First-principles data

ordered Si$_{0.5}$Sn$_{0.5}$ (#194) by revPBE (remark: doubtful: it includes the strain energy of another functional's geometry) → energy relative to the P-3m1 structure 170.0 meV/atom
TaNbC2 (P3m1) by LDA (remark: doubtful: it includes the strain energy of another functional's geometry) → energy relative to the P-3m1 structure -1.80 meV/atom
Y$_{2}$O$_{3}$ (#191), initialized in the P321 phase by MACE-MPA-0+D3(BJ) (machine-learned potential) → energy relative to the P-3m1 structure 210.9 meV/atom
Na$_{2}$NiO$_{2}$ (#71) by PBEsol → energy relative to the P-3m1 structure -305.5 meV/atom
ordered CdSe$_{0.5}$Te$_{0.5}$ (#156) by PBE → energy relative to the P-3m1 structure -104.6 meV/atom
La$_{2}$O$_{3}$ (#191), starting from the P$\bar{6}$2m structure by AM05 (remark: doubtful: it includes the strain energy of another functional's geometry) → energy relative to the P-3m1 structure 220.3 meV/atom